Calculated properties

crystal & space group & system & method & remark & isotropic ⁶⁹Ga hyperfine coupling a [MHz] & axial ⁶⁹Ga hyperfine coupling b (A∥ = a + 2b) [MHz] \\
\hline
hexagonal GaN & - & Ca_Ga–S_N center, charge +1, spin 1/2, about Cs symmetry, nucleus: Ga with 4 N at 1.92 to 1.95 Å, 1.95 Å from the atom with the most spin, mean of 2 alike & HSE06 & the isotropic part lacks core polarization & -97.7 & 1.16 \\
zinc-blende GaAs & F4̄3m, no. 216 & Zr_Ga, charge 0, spin 1/2, about D2 symmetry, nucleus: Ga with 4 As at 2.44 to 2.46 Å, 4.05 Å from the atom with the most spin, mean of 4 alike & HSE06 & the isotropic part lacks core polarization & 109 & 2.39 \\
beta-Ga2O3 & C2/m & Zn on Ga's site next to interstitial H, charge +1, spin 1/2, on the Ga site with 4 O at a mean 1.84 Å, about C1 symmetry, nucleus: Ga with 4 O at 1.82 to 1.87 Å, 3.25 Å from the atom with the most spin & HSE06 & the isotropic part lacks core polarization & -23.2 & 0.52 \\
zinc-blende GaP & - & Os_Ga, charge 0, spin 1/2, about C3v symmetry, nucleus: Ga with 4 P at 2.36 to 2.40 Å, 3.82 Å from the atom with the most spin, mean of 6 alike & PBEsol on HSE06 geometries & the isotropic part lacks core polarization & 23.1 & 1.05 \\
ZnGaInO₄ & P2/m, no. 10 & W_Ga, Ga and Zn ordered in rows, charge +2, spin 1/2, about Cs symmetry, nucleus: Ga with 4 O at 1.87 to 1.92 Å, 3.26 Å from the atom with the most spin & DD-PBE0 on HSE06 geometries & sensitive to the k-mesh; the isotropic part lacks core polarization & 173 & 4.38 \\
monoclinic ZrO₂ & - & Ga_Zr–Ta_Zr center, charge -1, spin 1/2, about C1 symmetry, nucleus: Ga with 6 O at 1.92 to 2.23 Å, part of the defect, 3.71 Å from the atom with the most spin & DD-PBE0 on HSE06 geometries & the isotropic part lacks core polarization & 34.1 & 0.62 \\
c-Si & - & Ga_Si–Coᵢ center, charge 0, spin 1, about C3v symmetry, nucleus: Ga with 4 Si at 2.35 to 2.45 Å and 1 Co at 2.43 Å, part of the defect, 2.43 Å from the atom with the most spin & r2SCAN on HSE06 geometries & the isotropic part lacks core polarization; in a test radical the isotropic part was over 25% off the all-electron value & 1.86 & -7.28 \\
bixbyite In₂O₃ & - & C_O–Ga_In center, charge +3, spin 1/2, on the In site with 6 O at a mean 2.19 Å, about C1 symmetry, nucleus: Ga with 3 O at 1.85 to 1.86 Å and 1 C at 1.91 Å, part of the defect, 3.31 Å from the atom with the most spin & HSE06 & probably depends on the cell's size; the isotropic part lacks core polarization & 6.38 & 4.76 \\